* CdY2Ge2 (space group P4/mbm, no. 127), after r2SCAN structural relaxation: r2SCAN with spin–orbit coupling + Boltzmann transport with a constant relaxation time (remark: the same calculation in r2SCAN missed its lab check on Hall coefficients for a constant mean free path; a component's sign depends on the scattering that is assumed) weak-field ordinary Hall coefficient at 295 K with the magnetic field along the a axis 1.08 ×10⁻¹⁰ m³/C, ordinary weak-field Hall coefficient at 295 K with the field along the c axis (negative for electron-like carriers) 27.6 ×10⁻¹⁰ m³/C, direction-averaged ordinary low-field Hall coefficient RH at 295 K (negative for electrons) 9.92 ×10⁻¹⁰ m³/C
* amorphous InGaZnO4, O atom (bonded to 1 Ga and 3 Zn; 2.54 Å from the defect) at an O vacancy (charge +2; the missing O was bonded to 2 In and 1 Zn; nearest metals Zn at 2.0 Å, In at 2.1 Å, In at 2.3 Å, Zn at 2.7 Å and Zn at 3.1 Å): LAK on r2SCAN geometries (remark: such values missed their lab check; a learned potential made the glass) ¹⁷O QCC (C_Q) -1.87 MHz
* β-Si3N4 (space group P63/m), vacancy of N, charge 0, spin 1/2, on the N site with 3 Si at a mean 1.73 Å, about Cs symmetry, nucleus: N with 3 Si at 1.73 Å, 4.37 Å from the atom with the most spin, mean of 2 alike: PBEsol on HSE06 geometries ¹⁴N isotropic hyperfine coupling constant 2.57 MHz, ¹⁴N anisotropic hyperfine constant b (A∥ = a + 2b) 0.28 MHz, ¹⁴N nuclear quadrupole coupling constant -2.18 MHz, N↑ − N↓ in the atom's Voronoi cell 0.006 electrons
* α-quartz silica (space group P3221, no. 154), As replacing O (AsO), total magnetic moment 0 μB for q = +1 and 1 μB for q = 0: HSE06 hybrid DFT (remark: the spin is unsure; a lower state was found; from an extrapolated curve; such barriers missed their lab check, and real ones can be far lower) classical electron capture barrier at charge +1 from the configuration coordinate diagram 2.43 eV
* clean wurtzite ZnO(10-10) surface, reaction HfCl4 → HfCl3* + Cl* (dissociative adsorption), surface supercell of 1.34 nm²: r2SCAN+rVV10 (remark: not checked against measurements) E_ads of the unreacted molecule (negative = bound) -4.05 eV, E_rxn (product vs. separated reactants) -3.81 eV
* extra Cs atom in organosilicate glass (SiCOH) whose bridges are one-quarter CH2, in charge state +1, mean value across supercells: r2SCAN meta-GGA (remark: not checked against measurements; the glass is a bond-switching model; a lower path may be missing) migration barrier over 10 Å from the lowest-energy site 1.49 eV
* carbon (space group Fd-3m, no. 227), complex formed by a substitutional O impurity and a C self-interstitial (O_{C}–C_{i}), lowest-energy configuration for each charge state: DD-r2SCAN Ω_rel at q = 0 9.8 Å3, (dE_f/dε_∥)_min over orientations, (001) biaxial strain, tension positive, q = 0 -511 meV/%, (dE_f/dε_∥)_max over orientations, (001) biaxial strain, tension positive, q = 0 -509 meV/%, strain derivative of the defect formation energy for uniaxial stress along [110] (tensile strain positive), charge state 0, minimum over defect orientations -462 meV/%, maximum ∂E_form/∂ε over orientations, uniaxial tension along [110] with lateral relaxation, charge state 0 -44 meV/%
* Ta diffusion along the (10-11)[1-210] symmetric tilt grain boundary in hcp Ru: r2SCAN meta-GGA (remark: this method missed its lab check) Em of the Ta–vacancy complex on Ru sites, ∥ [1-210] 1.94 eV, Em of the Ta–vacancy complex on Ru sites, ∥ [10-1-2] 2.63 eV
* reaction NbH3(Cp)* → NbH2(Cp)* + H* on Si-terminated NbSi2(10-12): RPBE//rev-vdW-DF2 (remark: this method puts whole depositions too far uphill; the surface itself rearranges) ΔE_rxn (species adsorbed separately) -0.60 eV
* octafluorocyclobutane adsorbed on hydroxylated hexagonal La2O3(0001), with 10.0 OH per nm², coverage 0.83 per nm², intact: r2SCAN+rVV10 (remark: one of several forms of this termination; the surface is metastable, as it has a lower form; a bond of the surface opens) slab deformation energy 0.07 eV, E_def(adsorbate) 0.01 eV, E_int between the deformed adsorbate and surface -0.63 eV, nonlocal dispersion component of E_ads -0.36 eV
* the gas-phase dissociative ionization e⁻ + FeOF2 → FeF2⁺ + O + 2 e⁻: PBE0-D3(BJ)//ωB97X-D3(BJ) (remark: not checked against measurements; the double hybrid and the other functionals disagree) thermodynamic threshold (T = 0 K) 12.85 eV
* clean Ag(111), ordered monolayer of the carboxylic acid C9H18O2 (R-COOH → RCOO* + ½ H2, R = octyl), surface density 3.97 molecules per nm², 2 in each cell: optB88-vdW on rev-vdW-DF2 geometries (remark: not checked against measurements; noisy by about 0.05 eV) work function Φ of the uncoated substrate 4.81 eV
* diamond cubic Si (space group Fd-3m), interstitial Ge, charge +1, spin 1/2, about C3v symmetry, nucleus: Si with 4 Si at 2.35 to 2.38 Å, 5.09 Å from the atom with the most spin: r2SCAN on HSE06 geometries (remark: this charge is never the stable one; probably depends on the cell's size; rough, as it's sensitive to the k-mesh; the isotropic part lacks core polarization) ²⁹Si isotropic hyperfine coupling constant -24.4 MHz, ²⁹Si anisotropic hyperfine parameter b (with A∥ = a + 2b) -3.53 MHz
* reaction Mo(PhMe)2(g) + 14 H2O(g) → Mo(s) + 14 CO(g) + 22 H2(g): optB88-vdW//rev-vdW-DF2 (remark: this method missed its lab check, putting depositions too far uphill) reaction energy (electronic) 21.79 eV, free energy change of the reaction at 200 °C, 1 bar of each gas 3.71 eV, free energy change of the reaction at 300 °C, 1 bar of each gas 0.92 eV, free energy change of the reaction at 400 °C, 1 bar of each gas -1.90 eV
* disilicon dinitride oxide (space group Cmc21, no. 36), Cu replacing Si (CuSi): r2SCAN with HSE06 band edges (remark: this method missed its lab check) highest stable charge q 1 e, minimum stable charge q_min -3 e
* isolated neutral W–Ir diatomic system, spin treatment: unrestricted, state: lowest found: scalar-relativistic r2SCAN number of unpaired electrons (nα − nβ) at r = 0.45 Å 3, number of unpaired electrons (nα − nβ) at r = 0.5 Å 1, number of unpaired electrons (nα − nβ) at r = 0.6 Å 1, number of unpaired electrons (nα − nβ) at r = 0.7 Å 3, number of unpaired electrons (nα − nβ) at r = 0.8 Å 3, number of unpaired electrons (nα − nβ) at r = 0.9 Å 3
* OH-terminated amorphous Al2O3 (7.2 OH nm⁻²), N atom (bonded to 2 C and Si, and to Al of the surface) of intact adsorbed SiMe2(NMe2)2, adsorbed at a surface density of 0.90 × 10¹⁴ per cm²: r2SCAN ΔSCF on r2SCAN+rVV10 geometries (remark: its lab check passed, but had no case like this; one small patch, and a learned potential made the glass; the surface is metastable, as it has a lower form) N 1s XPS peak position on a binding-energy scale zeroed at the adsorbate-free surface's vacuum level and calibrated with one measured line 405.06 eV
* a single Mo adatom on Ta(110) with Ir in a quarter of its top layer: r2SCAN+rVV10 (remark: the added element's arrangement is assumed) ΔE for adatom–surface atom exchange -0.005 eV
* Ni(CH3C(O)CHC(CH2)O) adsorbed at the (111) face of NiSi2 with Si termination: r2SCAN+rVV10//rev-vdW-DF2 (remark: the same calculation in rev-vdW-DF2 missed its lab check) ΔEf [Ni(s), CH4(g), H2O(g), H2(g) reference] 4.43 eV
* substitutional N at the O site in a-InGaZnO with In:Ga:Zn = 3:1:1, on a threefold-coordinated O site with In neighbors at 2.06, 2.06 and 2.17 Å in the pristine host: HISS (remark: a learned potential made the glass; not checked against measurements, and a related check on crystals missed; one site in one model) energy of reaction of ½N2 with the oxygen vacancy of charge 0 to give a filled site of charge -1 (Fermi level at the bottom of the conduction band, negative if energetically favourable) 0.78 eV, energy of reaction of ½N2 with the oxygen vacancy of charge +2 to give a filled site of charge -1 (Fermi level at the bottom of the conduction band, negative if energetically favourable) -0.30 eV
* PbAgLu (space group P-62m, no. 189), after r2SCAN structural relaxation: r2SCAN meta-GGA areal ballistic conductance for transport normal to the (0001) plane 0.112 ×10¹⁵ S/m², areal ballistic conductance for transport normal to the (10-10) plane 0.0652 ×10¹⁵ S/m², areal ballistic conductance for transport normal to the (11-20) plane 0.0648 ×10¹⁵ S/m², areal ballistic conductance for transport normal to the (10-11) plane 0.104 ×10¹⁵ S/m²
* gaseous ZrCl4(py), name: tetrachloro(pyridine)zirconium: B2GP-PLYP-D3(BJ)//ωB97X-D3(BJ) (remark: not checked against measurements) first vertical ionization energy 10.55 eV, adiabatic ionization energy 9.49 eV, vertical first electron affinity 0.86 eV, adiabatic electron affinity EA_ad 1.36 eV, vertical photodetachment energy of the anion 2.07 eV
* bare C54-TiSi2(001), Ti atom (in Cl3Ti; bonded to 3 Cl, and to 2 Si and 2 Ti of the surface) of reacted TiCl4 (split into Cl3Ti (on Si and Ti) and Cl (on Ti)), coverage 0.64 per nm²: RPBE ΔSCF on r2SCAN+rVV10 geometries (remark: its lab check passed, but had no case like this; the thin slab distorts; the surface is metastable, as it has a lower form; its calibration, in a metal, may not carry over; other products may be lower; less sure for a transition metal in a compound) Ti 2p3/2 XPS peak position on a Fermi-referenced binding-energy scale calibrated with one measured line 454.39 eV
* w-GaN:Yb with Yb at 4.17% of cation sites, fully relaxed, single Ga46Yb2N48 SQS, single domain: r2SCAN+rVV10 (remark: not checked against measurements) elastic tensor component C11 345 GPa, elastic tensor component C12 136 GPa, elastic tensor component C13 105 GPa, elastic tensor component C33 372 GPa, elastic tensor component C44 91 GPa
* clean NiO(100), etch step *OH + *OH → *O + H2O(g) (H2O forming from OH and a neighbouring OH; once the site has reacted with 2 HCl), cell area 1.38 nm²: HSE06-D3(BJ)//r2SCAN+rVV10 (remark: not checked against measurements; no Hubbard U; other bonds change too; the initial surface may have a lower form) reaction energy to separated products at the most favourable site found 1.16 eV
* amorphous Ta4N (a-Ta4N), spin-restricted: RPBE on rescaled r2SCAN cells (remark: not checked against measurements; a learned potential made the glass) volumetric mass density 15.05 g/cm^3
* copper dialuminide (space group I4/mcm, no. 140), freestanding [001]-oriented nanowire, 0.83 nm in diameter,, 18 atoms per unit cell, composition Al12Cu6: r2SCAN meta-GGA g(EF), electronic density of states per atom at the Fermi level 0.325 states/(eV atom)
* [Fe(NH3)6]²⁺(aq), octahedral, S = 2: ωB97M-V/SMD//B3LYP-D4 with no outer waters highest occupied orbital eigenvalue εH -7.996 eV, orbital energy of the possibly diffuse LUMO 0.743 eV, implicit solvation energy -769.3 kJ mol⁻¹, dipole moment about the center of mass 0.09 D
* a-In–Ga–Zn–O with cation ratio In:Ga:Zn = 4:1:1, O atom (bonded to 2 In and 2 Ga; 3.67 Å from the defect) at an O vacancy holding one H (charge +1; as H on metal; the missing O was bonded to 3 In and 1 Zn; nearest metals In at 2.0 Å, In at 2.2 Å, Zn at 2.3 Å, In at 2.4 Å and Zn at 3.2 Å): r2SCAN meta-GGA (remark: such values missed their lab check; a learned potential made the glass) ¹⁷O QCC (C_Q) 3.54 MHz, EFG asymmetry parameter η 0.23
* gallium nitride, Ti interstitial defect (Ti_{i}): r2SCAN with HSE06 band edges (remark: a lower state may be missing; less sure for a partly filled d or f shell; an unsure finite-size correction; the host's gap may be too narrow) (4+/3+) transition level above the valence band 0.84 eV, (4+/3+) transition level below the conduction band 2.37 eV, (3+/2+) triple donor level above the valence band 1.89 eV, (3+/2+) triple donor level below the conduction band 1.32 eV
* gas-phase reaction RuCl3 + SiH4 → RuHCl2 + SiH3Cl: ωB97M-V//PBE0-D3(BJ) (remark: not checked against measurements) reaction enthalpy change, ΔH_rxn (298 K) -71.3 kJ mol⁻¹, reaction Gibbs free energy at 298 K and 1 bar -75 kJ mol⁻¹, reaction Gibbs free energy at 500 K and 1 bar -78 kJ mol⁻¹, reaction Gibbs free energy at 700 K and 1 bar -81 kJ mol⁻¹
* NH on Co(0001), A = 0.85 nm²: rev-vdW-DF2 (remark: not checked against measurements) integral formation energy per adsorbate at 1.2 nm⁻², NH3(g)/H2(g) references -0.36 eV, integral formation energy per adsorbate at 4.7 nm⁻², NH3(g)/H2(g) references -0.34 eV, integral formation energy per adsorbate at 7.1 nm⁻², NH3(g)/H2(g) references -0.28 eV, integral formation energy per adsorbate at 9.4 nm⁻², NH3(g)/H2(g) references -0.23 eV, integral formation energy per adsorbate at 11.8 nm⁻², NH3(g)/H2(g) references 0.01 eV, integral formation energy per adsorbate at 14.1 nm⁻², NH3(g)/H2(g) references 0.17 eV